When interstitial H near the a-La₂O₃/a-SiO₂ interface (2.4 Å into the amorphous SiO2 from interface 1, bonded to 1 O at charge +1, bonded to 1 Si at charge -1) is calculated with DFT (r2SCAN) (remark: one site in one model; a metastable level in HSE06; includes a wider rearrangement of the stack; not converged with the cell's size; the same calculation in HSE06 missed its lab check), the (0/-1) charge transition level above the a-La₂O₃ VBM is 1.01 eV.

We ran DFT (r2SCAN) on a-La₂O₃/a-HfO₂ interface with a nearby oxygen vacancy (3.5 Å into the amorphous La2O3 from interface 1, at a site bonded to 4 La) (remark: one site in one model; a metastable level in HSE06; the glass itself may hold the carrier; a lower electronic state wasn't relaxed; includes a wider rearrangement of the stack; not converged with the cell's size; the same calculation in HSE06 missed its lab check) and found that its (+1/0) charge transition level above the a-La₂O₃ VBM is 3.70 eV.